KTaO3 in C2/m, #12, Zr-on-Ta substitution (ZrTa), 1 in 6 by optB88-vdW (remark: doubtful: it includes the strain energy of another functional's geometry) => substitution energy 1.16 eV
CaAlSi in I4_1md, #109, Ge-on-Si substitution (GeSi), 1 in 10 by PBEsol => substitution energy -0.20 eV